Simulation summary

crystal & system & method & remark & result \\
\hline
Ge(110) with a monolayer of F (one on each outermost Ge atom) & etch step (*Ge)(*GeF)GeF2 + HCl(g) → (*Ge)GeClF2 + *GeHF (HCl breaking the Ge-Ge chain bond; once the site has reacted with 1 F2), 1.36 nm² cell & transition-state theory on HSE06-D3(BJ)//r2SCAN+rVV10 with a ωB97M-V cluster correction & r2SCAN+rVV10 missed its lab check on barriers & log10 reaction rate (s⁻¹ per free site, from gas, 1 Torr, 25 °C) -19.1; log10 reaction rate (s⁻¹ per free site, from gas, 1 Torr, 250 °C) -9.4; log10 reaction rate (s⁻¹ per free site, from gas, 1 Torr, 600 °C) -4.2; log10 k (k in s⁻¹, reaction from the adsorbed state, 25 °C) -15.1; log10 k (k in s⁻¹, reaction from the adsorbed state, 250 °C) -3.1; log10 k (k in s⁻¹, reaction from the adsorbed state, 600 °C) 3.2 \\
hydroxylated (101) surface of α-cristobalite SiO2, 4.9 OH nm⁻², all single silanols & reaction O-Hf(C5H5)(NMe2)2* + MeOH → O-Hf(C5H5)(NMe2)(OMe)* + HNMe2 (co-reactant's ligand exchange; following O-H* + HfCp(NMe2)3 → O-Hf(C5H5)(NMe2)2* + HNMe2; the grafted Hf is bonded to one O of the surface), 1.63 nm² cell & transition-state theory on RPBE//r2SCAN+rVV10 & r2SCAN+rVV10 missed its lab check on barriers; a higher saddle may lie on the way; a lower path may exist & base-10 logarithm of the per-site rate (s⁻¹, per free site) of barrier crossing from the gas at 1 Torr and 100 °C -3.4; base-10 logarithm of the per-site rate (s⁻¹, per free site) of barrier crossing from the gas at 1 Torr and 200 °C -2.4; base-10 logarithm of the per-site rate (s⁻¹, per free site) of barrier crossing from the gas at 1 Torr and 300 °C -1.8; base-10 logarithm of the per-site rate (s⁻¹, per free site) of barrier crossing from the gas at 1 Torr and 400 °C -1.3; log10 of the surface reaction rate constant in s⁻¹, starting from the adsorbed state, at 100 °C 6.0; log10 of the surface reaction rate constant in s⁻¹, starting from the adsorbed state, at 200 °C 7.4 \\
Si(110), with one H on each top Si atom & etch step (*Si)(*SiH)2Si(OCH3) + HF(g) → (*Si)(*SiH)SiF(OCH3) + *SiH2 (HF breaking the Si-Si chain bond), 1.25 nm² cell & transition-state theory on HSE06-D3(BJ)//r2SCAN+rVV10 & r2SCAN+rVV10 missed its lab check on barriers & log10 reaction rate (s⁻¹ per free site, from gas, 1 Torr, 25 °C) -24.2; log10 reaction rate (s⁻¹ per free site, from gas, 1 Torr, 250 °C) -12.7; log10 reaction rate (s⁻¹ per free site, from gas, 1 Torr, 600 °C) -6.4; log10 k (k in s⁻¹, reaction from the adsorbed state, 25 °C) -18.9; log10 k (k in s⁻¹, reaction from the adsorbed state, 250 °C) -5.4; log10 k (k in s⁻¹, reaction from the adsorbed state, 600 °C) 1.8 \\
(0001) face of beta-Si3N4 carrying 6.0 NH2 and 6.0 NH groups per square nanometer & etch step (*N)2(*NH)Ge(NH2) + HCl(g) → (*N)2(*NH)GeCl + NH3(g) (HCl replacing NH2; Ge in place of the reacting Si atom), 1.50 nm² cell & transition-state theory on HSE06-D3(BJ)//r2SCAN+rVV10 & r2SCAN+rVV10 missed its lab check on barriers; a higher saddle may lie on the way; the saddle covers only a later part of the step & log10 reaction rate (s⁻¹ per free site, from gas, 1 Torr, 250 °C) -1.7; log10 reaction rate (s⁻¹ per free site, from gas, 1 Torr, 600 °C) 0.1 \\
(2×1)-reconstructed Si0.5Ge0.5(100) surface with each dimer atom terminated by one hydrogen atom & etch step (*Si)GeF3 + HF(g) → *SiH + GeF4(g) (HF breaking the last Ge-Si back bond; once the site has reacted with 2 HF), at the Ge that starts bonded to F at 1.73, F at 1.75, F at 1.75 and Si at 2.39 Å, whose 2.39 Å bond breaks, 1.22 nm² cell & transition-state theory on r2SCAN+rVV10 & this method missed its lab check on barriers; one random arrangement of the alloy & log10 reaction rate (s⁻¹ per free site, from gas, 1 Torr, 25 °C) -23.2; log10 reaction rate (s⁻¹ per free site, from gas, 1 Torr, 250 °C) -12.0; log10 reaction rate (s⁻¹ per free site, from gas, 1 Torr, 600 °C) -6.0; log10 k (k in s⁻¹, reaction from the adsorbed state, 25 °C) -20.5; log10 k (k in s⁻¹, reaction from the adsorbed state, 250 °C) -6.5; log10 k (k in s⁻¹, reaction from the adsorbed state, 600 °C) 1.1 \\
clean GaAs(001)-c(4×4)α & reaction Si2H6(g) → SiH3* + SiH3* (dissociative adsorption; SiH3 goes to the Ga atom and SiH3 to the As atom) at the two atoms of one dimer (bare Ga and bare As), the dimer is the middle one of its block, 1.28 nm² cell & transition-state theory on HSE06-D3(BJ)//r2SCAN+rVV10 & r2SCAN+rVV10 missed its lab check on barriers & base-10 logarithm of the per-site rate (s⁻¹, per free site) of barrier crossing from the gas at 1 Torr and 400 °C -2.6; base-10 logarithm of the per-site rate (s⁻¹, per free site) of barrier crossing from the gas at 1 Torr and 550 °C -1.7; base-10 logarithm of the per-site rate (s⁻¹, per free site) of barrier crossing from the gas at 1 Torr and 700 °C -1.0; log10 of the surface reaction rate constant in s⁻¹, starting from the adsorbed state, at 400 °C 2.9; log10 of the surface reaction rate constant in s⁻¹, starting from the adsorbed state, at 550 °C 4.7; log10 of the surface reaction rate constant in s⁻¹, starting from the adsorbed state, at 700 °C 6.0 \\